Simulation summary

* zircon-type hafnium silicate, Bi-for-Si substitution: DFT-r2SCAN r_min(Bi–O), charge state q = -2 2.14 angstrom, Δr(Bi) from the lattice site, q = -2 0.81 angstrom, r_min(Bi–O), charge state q = -3 2.18 angstrom, Δr(Bi) from the lattice site, q = -3 0.81 angstrom, r_min(Bi–O), charge state q = -4 2.28 angstrom, Δr(Bi) from the lattice site, q = -4 0.85 angstrom
* YAG (YAG) (Ia-3d, no. 230), Bi-for-Al substitution, 16a site, CN = 6 (O), d_avg = 1.92 Å: DFT-HSE06 r_min(Bi–O), charge state q = +2 2.05 angstrom, Δr(Bi) from the lattice site, q = +2 0.00 angstrom, r_min(Bi–O), charge state q = 0 2.25 angstrom, Δr(Bi) from the lattice site, q = 0 0.00 angstrom